{"compound": "Bi2Sc2Se3Te3", "space_group": "Cm", "system": "at 3 GPa", "method": "PBE+D3(BJ)", "cell length a [Å]": 14.19, "b-axis length [Å]": 3.814, "c lattice constant [Å]": 9.310, "density ρ [g/cm3]": 7.430, "mean nearest-neighbor separation [Å]": 2.805, "shortest bond length from Se to its first coordination sphere [Å]": 2.700}
{"compound": "tetragonal MnTl2V2O8", "space_group": "P4bm, tetragonal", "method": "PBE+U", "cell length a [Å]": 8.975, "c lattice constant [Å]": 5.728}
{"compound": "rhombohedral Ga6AlP3As4", "space_group": "R3m, rhombohedral", "system": "(0001)-plane biaxial strain: -1%", "method": "DFT-PBEsol", "cell length a [Å]": 3.897, "c lattice constant [Å]": 67.86, "density ρ [g/cm3]": 4.678, "mean nearest-neighbor separation [Å]": 2.386, "shortest bond length from Ga to its first coordination sphere [Å]": 2.352, "longest Ga–X distance (X = first-shell neighbor) [Å]": 2.447}
{"compound": "orthorhombic Ti2TaPd3Ge3", "space_group": "Amm2, orthorhombic", "method": "DFT-PBE", "cell length a [Å]": 3.776, "b-axis length [Å]": 11.43, "c lattice constant [Å]": 6.641, "density ρ [g/cm3]": 9.433, "mean nearest-neighbor separation [Å]": 2.571}
{"compound": "orthorhombic Pb2HfTiO6", "space_group": "Imm2, orthorhombic", "method": "DFT-r2SCAN", "cell length a [Å]": 5.719, "b-axis length [Å]": 8.034, "c lattice constant [Å]": 5.780, "density ρ [g/cm3]": 9.213, "mean nearest-neighbor separation [Å]": 2.045}
{"compound": "3R-MoSSe", "space_group": "R3m, rhombohedral", "method": "PBE+D3(BJ)", "cell length a [Å]": 3.216, "c lattice constant [Å]": 18.41, "density ρ [g/cm3]": 6.253, "mean nearest-neighbor separation [Å]": 2.444, "shortest bond length from Mo to its first coordination sphere [Å]": 2.404, "longest Mo–X distance (X = first-shell neighbor) [Å]": 2.524}
{"compound": "orthorhombic HfTi3O8", "space_group": "Pmmm, orthorhombic", "system": "+0.8% [010] uniaxial strain", "method": "DFT-r2SCAN", "cell length a [Å]": 3.024, "b-axis length [Å]": 6.626, "c lattice constant [Å]": 6.600, "density ρ [g/cm3]": 5.651, "mean nearest-neighbor separation [Å]": 1.974, "shortest bond length from Ti to its first coordination sphere [Å]": 1.952}
{"compound": "tetragonal Pb2TiMnO6", "space_group": "P4/mmm, tetragonal", "system": "-0.8% [110] uniaxial strain", "method": "DFT (LDA)", "cell length a [Å]": 3.837, "c lattice constant [Å]": 7.642, "density ρ [g/cm3]": 9.049, "mean nearest-neighbor separation [Å]": 2.049, "shortest bond length from O to its first coordination sphere [Å]": 1.854, "longest O–X distance (X = first-shell neighbor) [Å]": 1.967}
{"compound": "SnCrO2F2", "space_group": "C2/c", "method": "PBE+U", "cell length a [Å]": 12.17, "b-axis length [Å]": 4.963, "c lattice constant [Å]": 5.781, "angle between the a and c axes of the conventional cell [deg]": 98.30}
{"compound": "hexagonal NbCrGe", "space_group": "P-62m, hexagonal", "method": "DFT-PBEsol", "cell length a [Å]": 6.690, "c lattice constant [Å]": 3.324, "density ρ [g/cm3]": 8.411, "mean nearest-neighbor separation [Å]": 2.499, "shortest bond length from Cr to its first coordination sphere [Å]": 2.389, "longest Cr–X distance (X = first-shell neighbor) [Å]": 2.974}
{"compound": "cubic Zr4Co7Ge6", "space_group": "Im-3m, cubic", "system": "(111)-plane biaxial strain: +3.6%", "method": "DFT-PBE", "cell length a [Å]": 8.021, "density ρ [g/cm3]": 7.823, "mean nearest-neighbor separation [Å]": 2.525, "shortest bond length from Co to its first coordination sphere [Å]": 2.428, "longest Co–X distance (X = first-shell neighbor) [Å]": 2.571, "ε_⊥ (normal to the (111) plane) [%]": -1.971}
{"compound": "monoclinic Pd2AuAg", "space_group": "C2/m, monoclinic", "system": "under 15 GPa pressure", "method": "DFT-PBE", "cell length a [Å]": 9.208, "b-axis length [Å]": 2.774, "c lattice constant [Å]": 4.822, "density ρ [g/cm3]": 14.17, "mean nearest-neighbor separation [Å]": 2.773, "shortest bond length from Pd to its first coordination sphere [Å]": 2.772}